GaN:Sc (16.7 cat%), layered hexagonal structure with the layers fixed flat, clamped to the wurtzite phase's (0001) plane at -1% biaxial strain, one quasi-random Ga40Sc8N48 cell
functional: HSE06 on r2SCAN+rVV10 geometries
remark: not checked against measurements
highest filled level relative to the wurtzite film's (aligned at the anions): 0.53 eV
lowest empty level relative to the wurtzite film's (aligned at the anions): 0.22 eV

GaN:In (33.3 cat%), layered hexagonal structure with the layers fixed flat, clamped to the wurtzite phase's (0001) plane at +3% biaxial strain, one quasi-random Ga32In16N48 cell
functional: HSE06 on r2SCAN+rVV10 geometries
remark: not checked against measurements
highest filled level relative to the wurtzite film's (aligned at the anions): 0.07 eV
lowest empty level relative to the wurtzite film's (aligned at the anions): 0.26 eV

AlN:B (8.33 cat%), layered hexagonal structure with the layers fixed flat, clamped to the wurtzite phase's (0001) plane at -3% biaxial strain, one quasi-random Al44B4N48 cell
functional: HSE06 on r2SCAN+rVV10 geometries
remark: not checked against measurements
highest filled level relative to the wurtzite film's (aligned at the anions): 0.67 eV
lowest empty level relative to the wurtzite film's (aligned at the anions): -0.33 eV

GaN:B (8.33 cat%), layered hexagonal structure with the layers fixed flat, clamped to the wurtzite phase's (0001) plane at -3% biaxial strain, one quasi-random Ga44B4N48 cell
functional: HSE06 on r2SCAN+rVV10 geometries
remark: not checked against measurements
highest filled level relative to the wurtzite film's (aligned at the anions): -0.34 eV
lowest empty level relative to the wurtzite film's (aligned at the anions): -0.89 eV

AlN:B (4.17 cat%), layered hexagonal structure with the layers fixed flat, clamped to the wurtzite phase's (0001) plane at +2% biaxial strain, one quasi-random Al46B2N48 cell
functional: HSE06 on r2SCAN+rVV10 geometries
remark: not checked against measurements
highest filled level relative to the wurtzite film's (aligned at the anions): 1.17 eV
lowest empty level relative to the wurtzite film's (aligned at the anions): 0.55 eV

magnesium and tantalum co-doped AlN, hexagonal BN-like polymorph with planarity enforced, 16.7% and 8.33% of cation sites respectively, clamped to the wurtzite phase's (0001) plane at -1% biaxial strain, one quasi-random Al36Mg8Ta4N48 cell
functional: HSE06 on r2SCAN+rVV10 geometries
remark: not checked against measurements
highest filled level relative to the wurtzite film's (aligned at the anions): 0.96 eV
lowest empty level relative to the wurtzite film's (aligned at the anions): -0.63 eV

AlN:Lu (8.33 cat%), layered hexagonal structure with the layers fixed flat, clamped to the wurtzite phase's (0001) plane at -1% biaxial strain, one quasi-random Al44Lu4N48 cell
functional: HSE06 on r2SCAN+rVV10 geometries
remark: not checked against measurements
highest filled level relative to the wurtzite film's (aligned at the anions): 1.43 eV
lowest empty level relative to the wurtzite film's (aligned at the anions): 0.20 eV

AlN:Sc (50 cat%), layered hexagonal structure with the layers fixed flat, clamped to the wurtzite phase's (0001) plane at -2% biaxial strain, one quasi-random Al24Sc24N48 cell
functional: HSE06 on r2SCAN+rVV10 geometries
remark: not checked against measurements
highest filled level relative to the wurtzite film's (aligned at the anions): 1.48 eV
lowest empty level relative to the wurtzite film's (aligned at the anions): -0.92 eV